Calculated properties

compound  system  functional  strain energy [meV per atom]  in-plane uniaxial stress (+ tensile, − compressive) [N/m]
ordered MoS0.5Se1.5  two-dimensional crystal, +3% uniaxial strain along a shortest lattice vector  PBE  8.614  2.817